r2SCAN run on Mg3AuZn [#74] finished: colour parameter L* = 88, CIELAB a* = -1, CIELAB b* = -1, CIE 1976 a,b chroma = 2
r2SCAN run on tetragonal molybdenum nickel boride finished: interband part of Im ε(ω) at a photon energy of 0.5 eV = 65, interband part of Im ε(ω) at a photon energy of 0.75 eV = 42, interband part of Im ε(ω) at a photon energy of 1 eV = 37, interband part of Im ε(ω) at a photon energy of 1.25 eV = 36, interband part of Im ε(ω) at a photon energy of 1.5 eV = 34, interband part of Im ε(ω) at a photon energy of 2 eV = 24
r2SCAN+rVV10 run on PtAu3Bi6 [#14] finished: intraband plasma frequency = 3.79 eV, Fermi velocity v_F (rms) = 5.97 ×10⁵ m/s, λ × ρ_0 = 21.6 ×10⁻¹⁶ Ω m², minimum plasma frequency = 3.68 eV, maximum plasma frequency = 3.87 eV, resistivity–mean free path product along the best axis = 20.8 ×10⁻¹⁶ Ω m²
r2SCAN run on Mg3RhAu2In3 [#189] (remark: metallic, and in good metals electrons carry most of the heat) finished: electronic thermal conductivity from the Wiedemann–Franz law at 300 K = 51 W m⁻¹ K⁻¹, Pugh's ductility index (B/G) = 2.80, P-wave velocity V_P = 3.75 km s⁻¹, shear-wave speed c_s = 1.84 km s⁻¹, average sound speed v_avg = 2.07 km s⁻¹, θ_Debye = 230 K, glass limit of κ_lat = 0.57 W m⁻¹ K⁻¹